Simulation summary

formula	symmetry	system	theory	remark	result
monoclinic hafnia	-	C_O center, charge +1, spin 1/2, on the O site with 3 Hf at a mean 2.08 Å, about C1 symmetry, nucleus: O with 3 Hf at 2.05 to 2.13 Å, 2.72 Å from the atom with the most spin	r2SCAN on HSE06 geometries	-	net spin on the atom (in its Voronoi cell) 0.032 electrons
wurtzite ZnO with Mg on 50% of the cation sites	-	(0001) film at -1% biaxial strain, one quasi-random Zn24Mg24O48 cell, uniform polarization reversal through the layered hexagonal structure	r2SCAN+rVV10	not checked against measurements	switching barrier 233.6 meV per formula unit; energy of the reversed state relative to the start, with the dopants left in place 0.0 meV per formula unit
a-InZnO (In:Zn = 5:1)	-	In atom (neighbours O at 2.09, 2.11, 2.12, 2.15 and 2.17 Å; nearest metal In at 3.13 Å; 4.98 Å from the defect) at an O vacancy (charge +1; the missing O was bonded to 1 In and 2 Zn; nearest metals Zn at 1.8 Å, In at 2.0 Å, Zn at 2.3 Å, In at 3.1 Å and In at 3.6 Å)	LAK on r2SCAN geometries	a learned potential made the glass; it may ionize in a larger cell; this form is never the stable one in HSE06	net s spin on the atom (in its PAW sphere) 0.002 electrons; net p spin on the atom (in its PAW sphere) 0.002 electrons; net d spin on the atom (in its PAW sphere) 0.001 electrons
H-covered Ru(0001) at a coverage of 23.8 H atoms/nm², starting from the clean surface	-	0.76 nm² cell	r2SCAN+rVV10	-	mean Bader charge (added H bonded to 3 Ru, in an fcc hollow) -0.22 e; mean H-Ru bond length (added H bonded to 3 Ru, in an fcc hollow) 1.865 Å
reaction Ir(EtCp)* + O* → Ir* + cyclo[C(CH2CH3)(O)CHCHCHCH]* on Ir(211)	-	-	harmonic transition-state theory on RPBE//rev-vdW-DF2	the saddle is only one stage's, and another may be higher; DFT didn't follow the whole path	log10 of the forward rate constant in s⁻¹ (200 °C, per site at unit coverages) -22.5; log10 of the forward rate constant in s⁻¹ (300 °C, per site at unit coverages) -16.5; log10 of the forward rate constant in s⁻¹ (400 °C, per site at unit coverages) -12.3; log10 of the backward rate constant in s⁻¹ (300 °C, per site at unit coverages) -7.9
low-density a-InGaZnO4 containing one V_O, ρ = 5.24 g cm⁻³	-	168-atom sample no. 5	HISS + transition-state theory with r2SCAN prefactors	a learned potential made the glass; not checked against measurements; the highest saddle's energy is only estimated; corrected for the glass's own relaxation	log10 of the defect's diffusivity in cm²/s (charge +2, at 100 °C) -30.2; log10 of the defect's diffusivity in cm²/s (charge +2, at 200 °C) -23.8; log10 of the defect's diffusivity in cm²/s (charge +2, at 300 °C) -19.6; log10 of the defect's diffusivity in cm²/s (charge +2, at 400 °C) -16.7
gas-phase reaction SiH2I2 + NH3 → SiHI2(NH2) + H2	-	-	ωB97M-V//PBE0-D3(BJ)	not checked against measurements; the barrier from the reactants' complex may be much higher	activation enthalpy at 298 K (one step, from separated reactants) 144.6 kJ/mol; Gibbs energy of activation at 298 K and 1 bar (one step, from separated reactants) 187 kJ/mol; Gibbs energy of activation at 500 K and 1 bar (one step, from separated reactants) 216 kJ/mol; Gibbs energy of activation at 700 K and 1 bar (one step, from separated reactants) 245 kJ/mol
amorphous In-Ga-Zn oxide (In:Ga:Zn = 2:2:1)	-	O atom (bonded to 2 In and 1 Ga; to 1 In and 2 Ga without the defect; 1.82 Å from the defect) at interstitial H (charge -1; as a hydroxyl; nearest metals Zn at 2.6 Å, In at 2.7 Å, In at 2.8 Å, In at 3.0 Å and Ga at 3.2 Å)	HSE06 on r2SCAN geometries	such values missed their lab check; a learned potential made the glass; metals trap two of the electrons, and in HSE06 such forms are almost never as stable as charge +1; includes a lasting rearrangement of the glass	quadrupole coupling C_Q of ¹⁷O -2.01 MHz
180° domain wall parallel to (10-10) in SiC (wurtzite, P6_3mc)	-	the zigzag inversion boundary IDB*, at +2% biaxial strain across the polar axis	r2SCAN+rVV10	not checked against measurements; small changes of the gap are unreliable	calculated band gap (of a single domain, on the supercell's k-mesh) 2.80 eV; calculated band gap (with the walls, on the supercell's k-mesh) 2.72 eV; valence band edge relative to a single domain's 0.11 eV; conduction band edge relative to a single domain's 0.03 eV
2H-molybdenum disulphide	-	Co_Mo center, with the pure elements as reservoirs	HSE06	a hybrid suits this metal reservoir poorly; not checked against measurements	formation energy with Fermi level in mid gap 4.00 eV; most stable charge with Fermi level in mid gap -1 e; formation energy with Fermi level at valence band top (charge 0) 4.34 eV; formation energy with Fermi level at valence band top (charge -1) 4.73 eV; formation energy with Fermi level at valence band top (charge -2) 5.72 eV
the gas-phase reaction [ZrCl4]2 → 2 ZrCl4	-	-	PBE0-D3(BJ)	not checked against measurements	dissociation enthalpy at 298 K 39.1 kJ/mol; reaction entropy at 298 K and 1 bar 151 J/(mol K)
the gas-phase dissociation GeH2(OMe2)⁺ → GeH2⁺ (as loosely held pieces) + Me2O	-	-	ωB97M-V//ωB97X-D3(BJ)	not checked against measurements	dissociation energy at 0 K 2.07 eV
reaction Cu(iPr-amd)* + O* → Cu(CH3CH(CH3)NC(CH3)NC(CH3)CH3)* + OH* on Cu(111)	-	iPr-amd: N,N'-diisopropylacetamidinate	optB88-vdW//rev-vdW-DF2	this method puts whole depositions too far uphill	reaction energy (each species adsorbed separately) -0.59 eV
the gas-phase dissociation Se(OH)(OEt) → Se(OEt) + OH	-	-	PBE0-D3(BJ)//ωB97X-D3(BJ)	not checked against measurements	bond dissociation energy at 0 K 2.79 eV
reaction CHNH2* → CNH2* + H* on Si-terminated ZrSi2(021) (axes c < a < b)	-	-	r2SCAN+rVV10//rev-vdW-DF2	not checked against measurements	reaction energy (each species adsorbed separately) 0.34 eV
molybdenum disilicide	I4/mmm, no. 139	C11b structure, under a constant hydrostatic tension of 2 GPa, in tension along [001], other stresses relaxed, stress and strain counted from the hydrostatic state	r²SCAN	past the first instability in r2SCAN	volume change (at 10% tensile strain) 6.8 %; volume change (at 12.5% tensile strain) 8.4 %; volume change (at 15% tensile strain) 10.2 %; volume change (at 17.5% tensile strain) 12.0 %; volume change (at 20% tensile strain) 13.9 %; volume change (at 22.5% tensile strain) 15.9 %
Ru(0001) surface covered by disordered RuO2 with 3.8 OH/nm² (Ru native-oxide model)	-	reaction O-H* + Ru(tmm)(CO)3 → O-Ru(CO)3(tmm·H)* (Ru(tmm)(CO)3 = tricarbonyl(trimethylenemethane)ruthenium) at a full inhibitor layer of (dimethylamino)trimethylsilane (bound by SiMe3(NMe2) + H* → SiC3H9* + C2H7N; 2.5 per nm²), less one molecule per cell,, 1.57 nm² cell	rev-vdW-DF2//r2SCAN+rVV10	not checked against measurements; its electronic state is in doubt; one patch of a glass that a learned potential made; other bonds change too	transition-state energy (relative to the separated reactants) 0.90 eV; activation barrier (from the adsorbed state) 1.09 eV; shift of the transition-state energy by the inhibitor (inhibited less uninhibited surface, each at its best site) 0.80 eV; reaction energy (from the separated reactants to the adsorbed products) 0.18 eV
gas-phase reaction RuCl2(CO)3 → RuCl(CO)3 + Cl	-	-	ωB97M(2)//PBE0-D3(BJ)	not checked against measurements	reaction enthalpy at 298 K 302.9 kJ/mol
dehydrated amorphous SiO2 with 1.4 free OH groups per nm² and strained, exposed Si atoms	-	HfCl4 adsorbed on a full inhibitor layer of aniline (bound by aniline → C6H6N* + H*; 1.4 per nm²), less one molecule per cell,, 1.45 nm² cell	HSE06-D3(BJ)//r2SCAN+rVV10	not checked against measurements; one patch of a glass that a learned potential made; the slab has a lower form	molecular adsorption energy (negative if bound) -1.51 eV
isolated neutral Ar–Os atom pair	-	lowest electronic state found, relative to the separate atoms	scalar-relativistic r2SCAN	not checked against measurements	interaction energy (0.7 Å apart) 605.4 eV; interaction energy (0.8 Å apart) 365.5 eV; interaction energy (0.9 Å apart) 224.1 eV
reaction C2H5I(g) + e⁻ → C2H5⁺(g) + I⁻(g) + e⁻	-	parent molecule: iodoethane	B2GP-PLYP-D3(BJ)//ωB97X-D3(BJ)	not checked against measurements	thermochemical threshold energy at 0 K 7.46 eV
isolated neutral Ti–Ru atom pair	-	lowest electronic state found, head-on collision, by centre-of-mass energy	scalar-relativistic CCSD(T)	not checked against measurements	distance of closest approach (at 30 eV) 1.200 Å; distance of closest approach (at 100 eV) 0.995 Å; distance of closest approach (at 300 eV) 0.797 Å; distance of closest approach (at 1000 eV) 0.588 Å; distance of closest approach (at 3000 eV) 0.4046 Å
gas-phase dissociative electron attachment e⁻ + HfCp2Br → HfCp2 + Br⁻	-	-	PBE0-D3(BJ)//ωB97X-D3(BJ)	not checked against measurements; a ground state's spin is unsure	thermochemical threshold energy at 0 K 1.49 eV
Pca2₁ HfO2 with 12.5% Al on cation sites, compensated by vacancies on 3.12% of O sites	-	stress-free, one quasi-random Hf28Al4O62 cell, uniform polarization reversal with oxygen crossing the cation planes, through Pbcm	r2SCAN+rVV10	a more distorted form of the stress-free polar phase is lower	mean travel of the anions relative to the cations 0.865 Å; effective charge of an anion over its travel -2.03 e